We ran r²SCAN ΔSCF on r²SCAN+rVV10 geometries on a Cl atom (in Cl3Hf; bonded to Hf; accepting an H bond from O; one of 3 alike) of reacted HfCl4 (split into Cl3Hf (on O) and Cl (with no bond to the surface)) on (3OH + H2O)/AlN(0001) with one adsorbate on each top-layer Al (coverage 1.00 per nm²) (remark: its lab check passed, but had no case like this; the slab has an unscreened polarization field; the surface is metastable, as it has a lower form; the slab's own field lowers the top's lines by roughly 0.55 eV against the substrate's; other products may be lower) and found that its core-level Cl 2p3/2 binding energy (from the vacuum level of the adsorbate-free surface, calibrated to one measured line) is 203.17 eV.
When the reaction O-H* + Hf(MeCp)2Me(OMe) → O-Hf(MeCp)2Me* + MeOH (Hf(MeCp)2Me(OMe) = methoxo(methyl)bis(methylcyclopentadienyl)hafnium) at a full inhibitor layer of trimethoxy(propyl)silane (bound by Si(nPr)(OMe)3 + H* → SiC5H13O2* + CH4O; 2.8 per nm²), less one molecule per cell, on amorphous SiO2 with 4.1 OH per 100 Å² of surface (1.45 nm² cell, gas at 10 Pa) is calculated with transition-state theory on ωB97M-V//r²SCAN+rVV10 (remark: not checked against measurements; a spectator ligand has slipped on or left its metal; one patch of a glass that a learned potential made; the slab has a lower form; with estimated vibrations), the log10 of the net rate per site in s⁻¹, ignoring competing reactions (150 °C) is -2.4, the log10 of the net rate per site in s⁻¹, ignoring competing reactions (250 °C) is -2.9 and the log10 of the net rate per site in s⁻¹, ignoring competing reactions (350 °C) is -3.2.
When wz-ZnO ((0001) film at +1% biaxial strain, single domain) is calculated with GGA-PBEsol (remark: not checked against measurements), the elastic constant C11 is 200 GPa, the elastic constant C12 is 119 GPa, the elastic constant C13 is 105 GPa, the elastic constant C33 is 198 GPa and the elastic constant C44 is 38 GPa.
We ran RPBE on the hcp Ru(0001) / Al-terminated θ-CuAl2(110) junction (listed from the bottom up, matched at 3:1 surface cells, strained by up to 2.3%, close-packed rows parallel) (remark: the same calculation in r2SCAN missed its lab check; an idealized interface) and found that its work of adhesion (between the lower Ru and the upper CuAl2) is 2.92 J/m².
When a Ga atom (neighbours O at 1.85, 1.85 and 1.88 Å; nearest metal Zn at 2.69 Å; 1.95 Å from the defect) with the most spin in its sphere at an O vacancy (charge +1; the missing O was bonded to 1 In, 1 Ga and 1 Zn; nearest metals Zn at 1.9 Å, Ga at 2.0 Å, In at 2.6 Å, Ga at 2.6 Å and In at 2.9 Å) in InGaZnO4 with an amorphous structure is calculated with r²SCAN (remark: not checked against measurements; a learned potential made the glass; it may ionize in a larger cell; this method's Ga and In couplings were 30 to 70% too small in two measured radicals; the isotropic part lacks core polarization; this form is never the stable one in HSE06), the isotropic ⁶⁹Ga hyperfine coupling is 2010 MHz, the principal ⁶⁹Ga hyperfine value (smallest in size) is 1937 MHz, the principal ⁶⁹Ga hyperfine value (middle in size) is 1938 MHz and the principal ⁶⁹Ga hyperfine value (largest in size) is 2154 MHz.
When the etch step (*N)2(*NH)SiH + HF(g) + H2O(g) → (*N)2(*NH)SiF + H2(g) + H2O(g) (HF replacing H, with H2O as the proton's relay) on β-Si3N4(0001) with NH2 and NH coverages of 6.0 and 6.0 nm⁻² (1.50 nm² cell) is calculated with HSE06-D3(BJ)//r²SCAN+rVV10 with a ωB97M-V cluster correction (remark: r2SCAN+rVV10 missed its lab check on barriers; a higher saddle may lie on the way), the activation barrier (from the adsorbed state) is 2.18 eV, the transition-state energy (relative to the separated reactants) is 0.97 eV and the reverse barrier (from the adsorbed products) is 2.98 eV.
When the aqueous cleavage of the Si-Cl bond of Si(OSiH3)2(OH)-Cl (a cluster model of SiO2 with leftover Cl) by HF (3 further explicit waters, etchant at 1 mol/L, an alternative to the lowest path found, direct path with no adduct) is calculated with r²SCAN-D4/SMD//B3LYP-D4 (remark: this method missed its lab check), the Gibbs energy barrier at 25 °C (largest rise from the reactants or any minimum reached first) is 44.3 kJ/mol.
We ran a mean-field microkinetic model on optB88-vdW//rev-vdW-DF2 (worse than guessing on published processes) on Rh growth on Rh(211) by thermal ALD, half-cycle A: Rh(acac)(CO)2, half-cycle B: H2O (doses: 10 Pa for 2 s then 100 Pa for 10 s, with 5 s purges, acac: acetylacetonate) (remark: this model missed its lab check; every site acts as a step edge in the model; the precursor already loosens a ligand as it lands; the model has no sink for the precursor's carbon, so any that stays limits growth; saturation is unsure, as dense layers rebuild the surface; self-limited growth) and found that its net Rh growth per cycle (200 °C) is 4.2 atoms/nm², its net Rh growth per cycle (300 °C) is 4.2 atoms/nm² and its net Rh growth per cycle (400 °C) is 5.4 atoms/nm².
When F_i-Ge_In in bixbyite indium sesquioxide (charge +1, spin 1/2, on the In site with 6 O at a mean 2.18 Å, about C1 symmetry, nucleus: In with 6 O at 2.12 to 2.31 Å, 4.45 Å from the atom with the most spin) is calculated with DD-PBE0 on HSE06 geometries (remark: a lower, rearranged state exists; the isotropic part lacks core polarization), the isotropic ¹¹⁵In hyperfine coupling a is -36.6 MHz and the axial ¹¹⁵In hyperfine coupling b (A∥ = a + 2b) is 3.41 MHz.
When a single Co adatom on one layer of pseudomorphic Rh on Ru(0001) is calculated with GGA-PBEsol (remark: the same calculation in r2SCAN+rVV10 missed its lab check on metal adatoms; the added element's arrangement is assumed), the adsorption energy from the free atom (negative if bound) is -4.326 eV.
We ran r²SCAN+rVV10 on tetragonal (P42/nmc) HfO2 co-doped with 6.25 at.% Al and 6.25 at.% P (cation basis) (stress-free, one quasi-random Hf28Al2P2O64 cell) (remark: the tetragonal cell is distorted, and is tetragonal only on average) and found that its effective coordination number of O is 2.9 and its mean bond length of O is 2.029 Å.
We ran transition-state theory on r²SCAN+rVV10 on the etch step (*Si)2(*SiH)SiH + H2O(g) + H2O(g) → (*Si)(*SiH)SiH(OH) + *SiH + H2O(g) (H2O breaking the Si-Si back bond, with a second H2O as the proton's relay) on silicon (100)-(2×1) with a single hydrogen on each dimer atom (1.18 nm² cell) (remark: this method missed its lab check on barriers) and found that its log10 of the rate constant of crossing the barrier in s⁻¹ (from the adsorbed state, 25 °C) is -14.7, its log10 of the rate constant of crossing the barrier in s⁻¹ (from the adsorbed state, 250 °C) is -4.1 and its log10 of the rate constant of crossing the barrier in s⁻¹ (from the adsorbed state, 600 °C) is 1.5.
We ran rev-vdW-DF2 on an ordered monolayer of the phosphonic acid C4H11O3P (R-PO(OH)2 → RPO3H* + ½ H2, R = butyl) on clean Cu(111) (5.21 molecules per nm², 2 per cell) (remark: not checked against measurements) and found that its reaction energy per molecule (from the uncoated surface and the gas, negative if favourable) is -1.55 eV, its reaction energy per area (from the uncoated surface and the gas, negative if favourable) is -8.1 eV/nm² and its work function of the uncoated surface is 5.07 eV.
We ran r²SCAN on Al on Hf's site next to interstitial H in monoclinic HfO2 (space group P21/c) (net spin 1 μB at charge -1 and 0 μB at charge -2, in a metastable form at charge -1) (remark: one charge is never the lowest (negative U); it has rearranged away from the named sites; the host also self-traps holes; such energies were too low in their lab check) and found that its vertical emission energy if radiative (hole capture at charge -2) is 0.58 eV and its vertical photoionization energy (hole release from charge -1) is 3.91 eV.
We ran HSE06 (partly with r²SCAN force constants) + T-matrix and Boltzmann transport on the point defect Se_O in B1 magnesia (neutral, 1e20 defects/cm³, 300 K, relaxation-time approximation) (remark: the same calculation in r2SCAN missed its lab check) and found that its phonon frequency (below which 50% of the heat is carried) is 5.3 THz and its phonon mean free path (below which 50% of the heat is carried) is 32 nm.
When the reaction Ru(tmm)(CO)3 → Ru(tmm)(CO)2* + CO* (Ru(tmm)(CO)3 = tricarbonyl(trimethylenemethane)ruthenium) at a full inhibitor layer of acetic acid (bound by AcOH → C2H3O2* + ½ H2; 6.8 per nm²), less one molecule per cell, on clean Co(0001) (1.47 nm² cell) is calculated with optB88-vdW//r²SCAN+rVV10 (remark: not checked against measurements; a spectator ligand has slipped on or left its metal; other bonds change too; the inhibitors move aside, over an unknown barrier), the reaction energy (from the separated reactants to the adsorbed products) is 0.82 eV.
When YNi4Si (space group Cmmm) (r2SCAN structure, axes c < a < b) is calculated with r²SCAN, the mean Fermi velocity is 4.46 ×10⁵ m/s.
When a Zn atom (bonded to 5 O; 3.77 Å from the defect) at an O vacancy holding one H (charge +1; as H on metal; the missing O was bonded to 3 In and 1 Zn; nearest metals Zn at 1.6 Å, In at 2.1 Å, In at 2.6 Å, Zn at 3.0 Å and In at 3.0 Å) in amorphous In-Ga-Zn-O (In:Ga:Zn = 5:1:3) is calculated with LAK on r²SCAN geometries (remark: such values missed their lab check; a learned potential made the glass), the quadrupole coupling C_Q of ⁶⁷Zn is 17.4 MHz.
When polar orthorhombic (Pca21) ZrO2 with Sr on 3.12% of the cation sites and compensating vacancies on 1.56% of the O sites ((001) film at -1% biaxial strain, one quasi-random Zr31SrO63 cell, uniform polarization reversal with oxygen crossing the cation planes, through Pbcm) is calculated with LDA (remark: not checked against measurements), the switching barrier is 134.1 meV per formula unit, the energy of the reversed state relative to the start, with the dopants left in place is -0.1 meV per formula unit and the spontaneous polarization (half the charge switched along c) is 64.3 μC/cm².
We ran LAK on r²SCAN geometries on an O vacancy (charge +1; the missing O was bonded to 1 In, 1 Ga and 1 Zn; nearest metals Ga at 2.1 Å, In at 2.1 Å, Zn at 2.5 Å, Zn at 3.2 Å and Ga at 3.4 Å) in amorphous In-Ga-Zn-O (In:Ga:Zn = 1:3:6) (remark: not checked against measurements; a learned potential made the glass; this form is never the stable one in HSE06) and found that its standard deviation of the whole ESR pattern from In, Ga and H hyperfine splittings is 114.3 mT, its standard deviation of the whole ESR pattern from In, Ga and H hyperfine splittings (without the nucleus that adds most) is 45.4 mT and its participation ratio of the spin (as a share of a cell of about 150 atoms) is 0.038.
When a single Cu adatom on bare InAs(110) is calculated with transition-state theory on PBEsol with r²SCAN+rVV10's prefactor (remark: the same calculation in r2SCAN+rVV10 missed its lab check on barriers; the adatom is metastable, as it's lower once it enters or rearranges the surface), the rate per path of hopping in the second easiest direction (25 °C) is 3.6e-05 s⁻¹, the rate per path of hopping in the second easiest direction (100 °C) is 0.082 s⁻¹, the rate per path of hopping in the second easiest direction (250 °C) is 550 s⁻¹ and the rate per path of hopping in the second easiest direction (400 °C) is 72000 s⁻¹.
When one Ru atom on free-standing graphene with a six-atom hole (one ring) whose 6 rim atoms are replaced by N (at its deepest site) is calculated with r²SCAN+rVV10 (remark: the spin state depends on the k-mesh), the Hirshfeld moment of Ru is 1.37 μB and the net spin moment is 1.98 μB.
We ran HSE06 on r²SCAN+rVV10 geometries on tetragonal (P42/nmc) Hf0.5Zr0.5O2 co-doped with Y on 6.25% and Ge on 3.12% of the cation sites, with compensating vacancies on 1.56% of the O sites (stress-free, one quasi-random Zr15Hf14Y2GeO63 cell) (remark: not checked against measurements) and found that its computed band gap (counting any defect levels) is 5.79 eV.
When a surface O atom (bonded to 3 Al; 1.4 Å below the surface's top heavy atom; one of 5 alike) of α-Al2O3 with a hydroxylated (1-102) facet carrying terminal OH at 4.1 nm⁻² and bridged OH at 4.1 nm⁻² is calculated with r²SCAN on r²SCAN+rVV10 geometries, the Bader charge of O (ground state) is -1.65 e and the Bader charge of O (with the core hole, counting its charge) is -0.92 e.